First-principles data

ωB97X-D3(BJ) run on gaseous YCl3(PMe3)⁻, doublet, anion of: trichloro(trimethylphosphine)yttrium finished: Hirshfeld ρ_spin(PMe3) = 0.19